Simulation summary

According to GGA-PBEsol, Sr₄Cl₅F₃ (#215) (on the lattice of Ca4Cl5F3) has a theoretical VBM–CBM gap of 5.54 eV.